Formula, Space group, Case, Theory, Remark, Result
bixbyite Y2O3, -, "Ni(Y) center, yttrium site having 6 oxygen neighbours, mean distance 2.28 Å, excess of spin-up over spin-down worth 0 μB at charge +1 and 1 μB at charge 0", r²SCAN + one-dimensional multiphonon theory with HSE06 coupling, "a lower electronic state was found; the host also self-traps holes; such values missed their lab check badly, and real capture can be far faster", hole capture cross section by direct multiphonon emission at room temperature for the defect in charge state 0 2.9e-16 cm²
amorphous In-Ga-Zn oxide (In:Ga:Zn = 1:4:1), -, "O atom (bonded to 1 In, 2 Ga and 1 Zn; 2.61 Å from the defect) at interstitial H (charge -1; as H on metal; nearest metals Zn at 1.8 Å, In at 1.9 Å, Ga at 2.9 Å, Zn at 2.9 Å and In at 3.1 Å)", HSE06 on r²SCAN geometries, such values missed their lab check; a learned potential made the glass; usually not the lowest form at this charge, C_Q (e²qQ/h) of ¹⁷O 1.14 MHz
H_i in low-density a-InGaZnO4 (ρ = 5.24 g/cm³), -, "sample #6, 168 atoms", HSE06 (relaxed in HSE06) + transition-state theory with r²SCAN prefactors, "a learned potential made the glass; the activation energy is too high, to judge by measurements", "log10 D (cm²/s) at 100 °C, q = +1 -20.5"
F⁻-induced rupture of the Si–Si bond in the model silicon cluster SiH(OH)2-SiH3 in water with NH4⁺ present, -, "reactants plus 3 explicit H2O, preformed etchant complex conc. 1 M, associative mechanism", ωB97M-V/C-PCM//B3LYP-D4, "this method missed its lab check; in ωB97M-V/SMD it lies below a neighboring minimum, so is no barrier from that side", ΔG‡ for H transfer via TS3 measured from the separated reactants at 25 °C 20.9 kJ/mol
monoclinic Ga2O3, -, "Li(Ga)–Ca(Ga) center, charge 0, spin 1/2, on the Ga site with 4 O at a mean 1.84 Å and the Ga site with 6 O at a mean 2.00 Å, about C1 symmetry, nucleus: Li with 4 O at 1.77 to 2.29 Å, part of the defect, 2.47 Å from the atom with the most spin", DD-PBE0 on HSE06 geometries, -, ⁷Li Fermi contact coupling A_iso -1.37 MHz; anisotropic ⁷Li hyperfine constant b (A∥ = a + 2b) 2.24 MHz; ⁷Li quadrupole coupling constant (QCC) 0.39 MHz; ∫(ρ↑ − ρ↓) dV over the atom's Voronoi cell -0.001 electrons
dissociation of adsorbed Al(CH3)3 into adsorbed Al(CH3)2 and CH3 on Al/Cu-terminated η2-CuAl(001) (axis setting b < c < a), -, -, RPBE//rev-vdW-DF2, -, barrier height from the adsorbed reactant to the transition state 0.04 eV; transition-state energy relative to the gas-phase reactant -0.33 eV
sixth intermediate in the aqueous cleavage of the Si-O bond of Si(NH2)2(OH)-OSiH3 (a cluster model of silicon oxynitride) by HF with HCl, -, "3 further explicit waters, etchant at 1 mol/L, its parts already together, associative path; at this point: adduct", ωB97M-V/SMD//B3LYP-D4, -, Si-O WBO (bond to leaving group) 0.37; q_IAO(central Si) 1.84 e; IAO atomic charge on the departing O atom -0.85 e; Wiberg bond index of the newly formed Si–F bond 0.49
amorphous indium-gallium oxide (1:5 In:Ga), -, "O atom (bonded to 1 In and 2 Ga; 3.86 Å from the defect) at interstitial H (charge -1; as H on metal; nearest metals In at 1.8 Å, In at 2.0 Å, Ga at 2.8 Å, Ga at 2.8 Å and In at 3.2 Å)", LAK on r²SCAN geometries, such values missed their lab check; a learned potential made the glass; usually not the lowest form at this charge; includes a lasting rearrangement of the glass, C_Q (e²qQ/h) of ¹⁷O 6.12 MHz
NbN, P-6m2, "interstitial C, most stable site, C takes a site of N and pushes that atom out, C next to 1 N, host N displaced off the lattice sites", r²SCAN, "rough, from a coarse k-mesh", defect relaxation volume 10.0 Å³
decomposition of adsorbed SiCl3N(CH3)2 to adsorbed N(CH3)2 and adsorbed SiCl3 on Co/Si-terminated CoSi2(110), -, -, rev-vdW-DF2, not checked against measurements, reaction energy at infinite separation of the adsorbed species -1.00 eV
baddeleyite (ZrO2), -, "Nb(Zr)–N(O) center, charge -1, spin 1/2, on the O site with 4 Zr at a mean 2.21 Å, about C1 symmetry, nucleus: O with 2 Zr at 2.03 to 2.07 Å and 1 Nb at 2.12 Å, 2.12 Å from the atom with the most spin", r²SCAN on HSE06 geometries, in a test radical the isotropic part was over 25% off the all-electron value, ¹⁷O hyperfine coupling (Axx + Ayy + Azz)/3 -0.12 MHz; ¹⁷O anisotropic hfi parameter (A∥ − a)/2 -1.83 MHz
SiC, #216, "constant hydrostatic P = 4 GPa, tension ∥ [100], other σij relaxed, σ and ε referenced to the state under P alone", r²SCAN, -, true stress at 30% tensile strain 101.3 GPa; true stress at 32.5% tensile strain 104.2 GPa; true stress at 35% tensile strain 105.1 GPa; true stress at 37.5% tensile strain 103.8 GPa; true stress at 40% tensile strain 100.6 GPa